First-principles data

formula & space group & system & method & remark & result \\
\hline
ordered Ta₀.₅Nb₀.₅W₂(11-20) slab & P-3m1, No. 164 & film thickness 6.8 Å & optPBE-vdW & doubtful: it includes the strain energy of another functional's geometry & E_surf 3.13 J m⁻² \\
Sc₂Ni₂Si(1 0 0) slab & Immm, No. 71 & film thickness 5.8 Å & r²SCAN & - & mean density of states in a window of roughly ±0.2 eV centred on EF 0.747 states/eV per atom \\